| compound | system | theory | Zn-F bond order (Wiberg) | Wiberg index W_Zn–OH |
|---|---|---|---|---|
| [ZnF3(OH)]²⁻ anion in water | tetrahedral, S = 0 | ωB97M-V/SMD//B3LYP-D4 with no outer waters | 0.15 | 0.22 |